| formula | space group | method | remark | formation energy from the elements [eV atom⁻¹] | measured |
|---|---|---|---|---|---|
| CrSi<sub>2</sub> | P4/mmm, tetragonal | PBEsol | not the ground state | -0.2 | CrSi2 (P6222): formation enthalpy -77.4 kJ/mol (298.15 K) |
| AuAg<sub>3</sub> | P-6m2, hexagonal | PBEsol | - | 0.0 | - |
| Mg<sub>2</sub>La<sub>2</sub>Pd | I4/mmm, tetragonal | OFR2 | - | -0.3 | - |
| TiTa<sub>2</sub>Ru | Immm, orthorhombic | SOGGA | - | -0.3 | - |
| CdNS<sub>3</sub> | R-3, rhombohedral | vdW-DF-cx | doubtful: it includes the strain energy of another functional's geometry | -0.1 | - |
| Cs<sub>2</sub>NiBr<sub>5</sub> | I4mm, tetragonal | r2SCAN | - | -1.4 | - |
| ordered Hg<sub>0.75</sub>Zn<sub>0.25</sub>Te | I-42m, tetragonal | PET-MAD-S 1.6 (machine-learned potential) | - | -0.3 | - |
| Cu<sub>2</sub>Al<sub>3</sub> | P-3m1, trigonal | HSE06 | doubtful: it includes the strain energy of another functional's geometry | -0.2 | - |
| TiRh<sub>2</sub>Zn | P4/mmm, tetragonal | r2SCAN | - | -0.8 | - |
| LaBiAl<sub>2</sub>O<sub>6</sub> | R3, rhombohedral | RPA@r2SCAN | - | -3.0 | - |
| GaBiIn<sub>2</sub>S<sub>6</sub> | Cm, monoclinic | r2SCAN+D3(BJ) | - | -0.7 | - |
| BaAg<sub>2</sub>Ge<sub>2</sub> | I4/mmm, tetragonal | r2SCAN | - | -0.4 | - |
| ScPt<sub>2</sub>Zn | P4/mmm, tetragonal | PET-OMAD-S (machine-learned potential) | - | -0.9 | - |
| BeCu<sub>2</sub>GeTeSe<sub>3</sub> | P1, triclinic | r2SCAN | - | -0.4 | - |
| ZnSnPAs | R3m, rhombohedral | LDA | - | -0.1 | - |
| Fr<sub>2</sub>CsH<sub>3</sub> | I4/mmm, tetragonal | PBEsol | - | -0.1 | - |
| TaVPd2Al2 | P-4m2 | LDA | - | -0.2 | - |
| WSn<sub>2</sub> | I4/mcm, tetragonal | OFR2 | - | 0.2 | - |
| ZrMn<sub>4</sub>Cu | F-43m, cubic | LDA | doubtful: it includes the strain energy of another functional's geometry | 0.0 | - |
| La<sub>4</sub>Ga<sub>2</sub>Pb<sub>3</sub>Ge<sub>3</sub> | C2, monoclinic | r2SCAN | - | -0.6 | - |
| WMo | P21/m | HSE06 | doubtful: it includes the strain energy of another functional's geometry | 0.0 | - |
| LaAgOSe | P4/nmm | r2SCAN+D3(BJ) | - | -2.2 | - |
| ZrNb<sub>2</sub>Si<sub>2</sub>C<sub>5</sub> | P3m1, trigonal | SevenNet-0 (machine-learned potential) | - | -0.1 | - |
| HfMoS3Te | P3m1 | HSE06 | doubtful: it includes the strain energy of another functional's geometry | -1.0 | - |